Simulation summary

As substituting for Si at the Σ9 (221)[1-10] symmetric tilt grain boundary in diamond-cubic Si (charge 0, one solute atom per 1.33 nm²) was studied in DFT (r2SCAN) (remark: not checked against measurements; a carrier is delocalized, so it depends on the cell's size), where its E_seg,min (from a bulk Si substitutional site, negative if bound) equals -0.18 eV.